Simulation summary

Calculations on VRh2Pt (space group #40) with r2SCAN yield a resistivity times mean free path along worst axis of 12.8 ×10⁻¹⁶ Ω m².